Formula	System	Theory	Remark	Result
amorphous Al₂O₃ capped with amorphous ZrO₂	Zr atom (bonded to 6 O at 2.05 to 2.60 Å; 2.1 Å from the defect's centre; 1.6 Å into the amorphous ZrO2 from the interface) at an O vacancy (charge 0; 1.8 Å into the amorphous ZrO2 from the interface) in a stack	r²SCAN ΔSCF on HSE06 geometries	atoms' shifts narrowly missed their lab check; one small model of the interface	core-level shift (CLS) of Zr 3d from its mean binding energy inside the pristine (defect-free) amorphous ZrO₂ -1.19 eV
SiMe3Cl adsorbed on bare amorphous HfO2	molecular adsorption, coverage 0.84 nm⁻²	r²SCAN+rVV10	one small patch, and a learned potential made the glass; at best metastable, as a reacted form is lower in r2SCAN+rVV10	net atoms-in-molecules (Bader) charge on the adsorbate 0.07 e; ΔE_vac on adsorption -0.95 eV